Calculations on Mg₃O₈Ta₂ in Cmce (at 300 K) with r2SCAN meta-GGA yield a median phonon MFP for thermal transport of 80 nm, a median group velocity of heat-carrying phonons of 3.1 km/s and a median phonon scattering time for heat-carrying modes of 24 ps. With r²SCAN+U, we obtain for kutnohorite C₂CaMnO₆ (at 300 K) a median phonon MFP for thermal transport of 14 nm, a median group velocity of heat-carrying phonons of 3.3 km/s and a median phonon scattering time for heat-carrying modes of 3.7 ps. Calculations on orthorhombic Nd₂O₅Ti (at 600 K) with r2SCAN meta-GGA yield a median phonon MFP for thermal transport of 21 nm, a median group velocity of heat-carrying phonons of 3.0 km/s and a median phonon scattering time for heat-carrying modes of 7.1 ps. With r²SCAN+U, we obtain for Ca₂Cr₃O₈ in P1̄ (at 600 K) a median phonon MFP for thermal transport of 18 nm, a median group velocity of heat-carrying phonons of 4.0 km/s and a median phonon scattering time for heat-carrying modes of 4.2 ps. With r²SCAN+rVV10, we obtain for AsSbTe₃ in Pnma (at 300 K) a median phonon MFP for thermal transport of 16 nm, a median group velocity of heat-carrying phonons of 1.2 km/s and a median phonon scattering time for heat-carrying modes of 11 ps. With r2SCAN meta-GGA, we obtain for Cu2ZnSnSe3S in Cm (at 300 K) a median phonon MFP for thermal transport of 270 nm, a median group velocity of heat-carrying phonons of 2.3 km/s and a median phonon scattering time for heat-carrying modes of 100 ps. With r²SCAN+rVV10, we obtain for AgCaLaTe₃ in P2₁/m (at 300 K) a median phonon MFP for thermal transport of 15 nm, a median group velocity of heat-carrying phonons of 1.5 km/s and a median phonon scattering time for heat-carrying modes of 11 ps. Calculations on B₂MnO₆Zr in R3̄ (at 300 K) with r²SCAN+U yield a median phonon MFP for thermal transport of 22 nm, a median group velocity of heat-carrying phonons of 3.4 km/s and a median phonon scattering time for heat-carrying modes of 5.5 ps. Calculations on GaAl4Sb5 in Imm2 (at 300 K) with r²SCAN+rVV10 yield a median phonon MFP for thermal transport of 750 nm, a median group velocity of heat-carrying phonons of 2.5 km/s and a median phonon scattering time for heat-carrying modes of 310 ps. With r2SCAN meta-GGA, we obtain for aluminum orthovanadate in C2/m (at 600 K) a median phonon MFP for thermal transport of 20 nm, a median group velocity of heat-carrying phonons of 4.5 km/s and a median phonon scattering time for heat-carrying modes of 3.7 ps. Calculations on salesite basic copper iodate (at 300 K) with r²SCAN+rVV10 yield a median phonon MFP for thermal transport of 15 nm, a median group velocity of heat-carrying phonons of 2.0 km/s and a median phonon scattering time for heat-carrying modes of 7.1 ps. With r2SCAN meta-GGA, we obtain for yttrium niobate in I4₁/amd (at 300 K) a median phonon MFP for thermal transport of 6.3 nm, a median group velocity of heat-carrying phonons of 2.8 km/s and a median phonon scattering time for heat-carrying modes of 2.2 ps. Calculations on Mg₄NiO₅ in C2/m (at 600 K) with r²SCAN+U yield a median phonon MFP for thermal transport of 23 nm, a median group velocity of heat-carrying phonons of 5.1 km/s and a median phonon scattering time for heat-carrying modes of 4.4 ps. With r2SCAN meta-GGA, we obtain for L12 Cu3Al in Pm-3m (at 300 K) a median phonon MFP for thermal transport of 17 nm, a median group velocity of heat-carrying phonons of 2.9 km/s and a median phonon scattering time for heat-carrying modes of 5.7 ps. Calculations on AgO₆TaW in R3 (at 300 K) with r2SCAN meta-GGA yield a median phonon MFP for thermal transport of 5.7 nm, a median group velocity of heat-carrying phonons of 2.7 km/s and a median phonon scattering time for heat-carrying modes of 2.4 ps. Calculations on Ba₂S₅W in I4mm (at 300 K) with r²SCAN+rVV10 yield a median phonon MFP for thermal transport of 17 nm, a median group velocity of heat-carrying phonons of 1.9 km/s and a median phonon scattering time for heat-carrying modes of 8.0 ps.